Simulation summary

transition-state theory on rev-vdW-DF2//r2SCAN+rVV10 (no better than guessing on published processes) run on Mo(110) (bare) against a-Si3N4 terminated by NH2 at 4.3 per nm² and NH at 4.3 per nm², initial uptake of Mo(C6H6)2 after the inhibitor aniline (100 Pa; a layer with a one-molecule gap in each cell wherever it stays), precursor at 10 Pa (remark: this method missed its lab check on sticking probabilities; first steps on ideal surfaces, not a film's selectivity; one patch of a glass that a learned potential made; the limits are for a further step that takes 1 s or no time; the slab has a lower form; this approach missed its lab check on selectivity; uptake on Si3N4 may be too low) finished: lower bound on log10(r_uptake on Mo(110) / r_uptake on Si3N4) at 150 °C = 18.0, lower bound on log10(r_uptake on Mo(110) / r_uptake on Si3N4) at 250 °C = 15.6, lower bound on log10(r_uptake on Mo(110) / r_uptake on Si3N4) at 350 °C = 13.9, upper bound on log10 of the uptake-rate ratio, Mo(110) to Si3N4, at 150 °C = 21.6, upper bound on log10 of the uptake-rate ratio, Mo(110) to Si3N4, at 250 °C = 18.3, upper bound on log10 of the uptake-rate ratio, Mo(110) to Si3N4, at 350 °C = 16.0